First-principles data

With r²SCAN+rVV10, we obtain for HfInAgTe3 (space group P21/m) an EFG tensor eigenvalue V_zz for Ag of -0.87 ×10²¹ V/m², a quadrupole asymmetry parameter for silver of 0.35, an EFG tensor eigenvalue V_zz for In of 3.24 ×10²¹ V/m², a quadrupole asymmetry parameter for indium of 0.32, a magnitude of the In quadrupole coupling constant of 60.5 MHz and a position of the highest-frequency peak in the indium NQR spectrum of 10.0 MHz.
Calculations on Dy2EuS4 (space group Pnma) with DFT-r2SCAN yield an EFG tensor eigenvalue V_zz for Eu of -2.12 ×10²¹ V/m², a quadrupole asymmetry parameter for europium of 0.40, a magnitude of the Eu quadrupole coupling constant of 46.3 MHz and a position of the highest-frequency peak in the europium NQR spectrum of 13.5 MHz.